First-principles data

Within DFT-r2SCAN, PdPt3Zn7 (Cmcm) is found to have a density of states at the Fermi level with spin-orbit coupling of 0.26 per eV per atom. orthorhombic Ag2Cl5V (Imm2, no. 44) was studied in r2SCAN+U+rVV10 shifted to the HSE06 gap, where its refractive index for 589 nm light polarised parallel to the a-axis equals 1.94, its refractive index nb at 589 nm equals 2.06 and its real part of the refractive index for E ∥ c at 589 nm equals 2.16.